formula & symmetry & system & method & remark & result \\
\hline
Mn-Co compound MnCo$_{3}$ & P$\bar{6}$m2, No. 187 & - & SevenNet-0 (machine-learned potential) & - & bulk modulus K 209 GPa \\
GeIn$_{2}$S$_{2}$Te$_{2}$ & Imm2, No. 44 & - & PET-OMat-S (machine-learned potential) & - & lowest ω$_{opt}$(Γ) (< 0 if imaginary) -134.1 cm⁻¹ \\
TiSnSrBaO$_{6}$ & Pmmm, No. 47 & uniaxially strained by +1.5% along [001], zero transverse strain & DFT (PBEsol) & - & nearest-neighbor distance averaged over all atoms 2.156 Å; minimum first-shell coordination distance d$_{min}$ of Sr 2.831 Å; first-shell Sr bond distance (max.) 2.888 Å \\
Ti-Ta-Nb-Ru compound Ti$_{2}$TaNbRu$_{4}$ & P4/mmm, No. 123 & uniaxially strained by +2% along [110], zero transverse strain & r2SCAN+rVV10 & doubtful & DOS within ~0.2 eV of E$_{F}$ 0.798 states/eV per atom \\
InPS$_{2}$Te$_{2}$ & C2, No. 5 & -2% (001) biaxial strain & PBE+D3(BJ) & - & atomic volume 28.6 A^3/atom \\
Nb2CN & P4/mmm & +1.5% shear strain between [110] and [001] & DFT (PBEsol) & - & nearest-neighbor distance averaged over all atoms 2.206 Å; minimum first-shell coordination distance d$_{min}$ of N 2.206 Å; first-shell N bond distance (max.) 2.207 Å \\
In3GaAl2N6 & Cm & -3% uniaxial strain along [100] & PET-OMat-S (machine-learned potential) & - & atomic volume 13.3 A^3/atom \\
aluminum yttrium oxide (AlYO$_{3}$) & P3m1, No. 156 & at 4 gigapascals & PET-OMAD-S+D3(BJ) (machine-learned potential) & - & lowest ω$_{opt}$(Γ) (< 0 if imaginary) 154.1 cm⁻¹ \\